Computed values

With r²SCAN, we obtain for Ba3ZrF10 (space group Cmcm) a Pugh ratio (K/G) of 2.41, a speed of longitudinal sound waves of 4.41 km s⁻¹, a S-wave velocity VS of 2.28 km s⁻¹, a Debye velocity of 2.55 km s⁻¹, a characteristic Debye temperature Θ of 302 K and an amorphous limit of the lattice thermal conductivity of 0.79 W/m-K.

Calculations on Nb6PdPt (space group I4/mmm) with r²SCAN yield a niobium 4d occupation number per atom of 4.2, a DOS-weighted average of E − EF over occupied Nb 4d states of -2.14 eV, a palladium 4d occupation number per atom of 9.2, a DOS-weighted average of E − EF over occupied Pd 4d states of -3.74 eV, a platinum 5d occupation number per atom of 8.8 and a DOS-weighted average of E − EF over occupied Pt 5d states of -4.17 eV.

Calculations on Sc8CTe3S3 (space group R-3m) with r²SCAN yield an absorptive part of the interband relative permittivity at 0.5 eV of 26, an absorptive part of the interband relative permittivity at 0.75 eV of 31, an absorptive part of the interband relative permittivity at 1 eV of 21, an absorptive part of the interband relative permittivity at 1.25 eV of 15, an absorptive part of the interband relative permittivity at 1.5 eV of 10 and an absorptive part of the interband relative permittivity at 2 eV of 7.8.

Calculations on ZnMo2O4 (space group P-1) with r2SCAN+U yield a calculated smallest direct gap of 0.56 eV.

With r²SCAN, we obtain for RaRu2As2 (space group I4/mmm) an E_f of -0.75 eV atom⁻¹.

Calculations on C24H12Cl4N4O2S8 (space group P-1) with r2SCAN+rVV10 yield an absorptive part of the interband relative permittivity at 0.5 eV of 0.09, an absorptive part of the interband relative permittivity at 0.75 eV of 0.06, an absorptive part of the interband relative permittivity at 1 eV of 0.04, an absorptive part of the interband relative permittivity at 1.25 eV of 1.2, an absorptive part of the interband relative permittivity at 1.5 eV of 2.0 and an absorptive part of the interband relative permittivity at 2 eV of 0.17.

Calculations on Y3In3HfSe8 (space group R-3m) with HSE06 yield a calculated smallest direct gap of 0.63 eV, a calculated SOC-corrected band gap of 0.60 eV and a calculated smallest direct gap including spin–orbit coupling (SOC) of 0.60 eV.

Calculations on HfZnGa (space group C2/m) with r²SCAN yield a gallium 4p occupation number per atom of 2.8 and a DOS-weighted average of E − EF over occupied Ga 4p states of -3.37 eV.

With r²SCAN, we obtain for Y2Cu7Zn3 (space group P2/m) a spectral extent of optical hyperbolicity of 0.00 eV and an avg. Im ε_inter for λ from 800 to 2500 nm of 38.

Calculations on Ta4AlB (space group P4/mcc) with r²SCAN yield a volume of 15.3 A^3/atom.

Calculations on La2YNi2B2N3 (space group I4/mmm) with r²SCAN yield an ε1 at 633 nm of 5.7 and an Im(ε) at 633 nm of 6.4.

Calculations on NaV2O4 (space group C2/c) with r2SCAN+U shifted to the HSE06 gap yield a zero-frequency electronic refractive index of 2.51, a high-frequency relative permittivity of 6.31, a n at 589 nm of 2.17, a zero-frequency electronic birefringence Δn(0) of 1.137, a birefringence value (Δn) at λ = 589 nm of 0.684 and an optical absorption edge at 1 μm⁻¹ (direct transitions only) of 1.24 eV.

With r²SCAN, we obtain for RhTe2 (space group C2/m) an absorptive part of the interband relative permittivity at 3 eV of 18 and an absorptive part of the interband relative permittivity at 5 eV of 5.8.

With r2SCAN+rVV10, we obtain for LaAgSnTe3 (space group Cmcm) a density of states effective mass for electrons of 0.98 m_e, a Nc at 300 K of 2.4e+19 cm⁻³, an energy of the next conduction band above the lowest one of 0.43 eV, a hole effective mass mh* of 0.46 m_e, a hole DOS effective mass of 0.99 m_e and a 300 K effective density of valence-band states NV of 2.5e+19 cm⁻³.

Calculations on Sr2Au7Zn12 (space group P-6) with r²SCAN yield a Fermi-level DOS including spin-orbit effects of 0.31 per eV per atom.

Calculations on ScNiAl3 (space group Pnma) with r²SCAN yield a shear modulus G of 62.1 GPa, an elastic modulus (E) of 156 GPa, a Poisson ratio of 0.26, a ρ_calc of 3.80 g cm⁻³, a bulk modulus −V(∂P/∂V) of 108 GPa and an AU of 0.39.